First-principles data

Formula  System  Method  Remark  Result
regular Si-O bond near the interface of SiO2 on relaxed Si0.25Ge0.75(001)  2.1 Å into the amorphous SiO2 from interface 1, total charge 0, reaction: among the atoms of Si-O + H2, a step that breaks Si-O and H-H and forms Si-H and O-H  DFT-HSE06  one path at one site in one model; not checked against measurements  energy of the reaction-path starting point relative to the neutral site and H<sub>2</sub> at infinite separation 0.06 eV; final-state energy relative to the isolated neutral site and gas-phase H<sub>2</sub> 1.87 eV
an O vacancy near the interface of amorphous HfO2 on amorphous SiO2 (model 2)  5.4 Å into the amorphous HfO2 from interface 1, total charge 0, reaction: among the atoms of the O vacancy + H2, a step that breaks Hf-H, Hf-H, Hf-H and Hf-O and forms Hf-H, Hf-H, Hf-O, Hf-H and Hf-O  DFT-r2SCAN  one path at one site in one model; not checked against measurements  energy of the reaction-path starting point relative to the neutral site and H<sub>2</sub> at infinite separation -1.56 eV; final-state energy relative to the isolated neutral site and gas-phase H<sub>2</sub> -1.58 eV
O vacancy near the interface of SiO<sub>2</sub> on the ±c polar faces of 4H-SiC  5.6 Å into the amorphous SiO2 from interface 2, the C face, (000-1), of 4H-SiC against SiO2, total charge 0, reaction: Si-Si + H2 → Si-H + H-Si  DFT-r2SCAN  one path at one site in one model; not checked against measurements  energy of the reaction-path starting point relative to the neutral site and H<sub>2</sub> at infinite separation 0.02 eV; transition-state energy, E<sub>TS</sub>, with the bare neutral site and H<sub>2</sub> in the gas phase as the energy zero 2.46 eV; final-state energy relative to the isolated neutral site and gas-phase H<sub>2</sub> -0.42 eV